Calculated properties

At the MS0 level, Ag2HgSnS3Se (Pm) (remark: doubtful) shows a 589 nm refractive index of 2.512. At the rev-vdW-DF2 level, GeC (P3m1) ((0001)-plane biaxial strain: -1%) shows a mean density of states in a window of roughly ±0.2 eV centred on EF of 0.189 states/eV per atom, an energy difference ΔE with respect to the unstrained lattice of 2.415 meV/atom and a mean in-plane stress σ∥ (positive = tensile) of -3.033 GPa. At the SevenNet-0+D3(BJ) (machine-learned potential) level, C6H6In2F2O4 (P-1) shows an average volume per atom of 11 Å³/atom. At the LDA level, ordered Ta0.5Nb0.5 (Pmm2) (remark: doubtful: it includes the strain energy of another functional's geometry) shows an E_f of 0.0 eV/atom.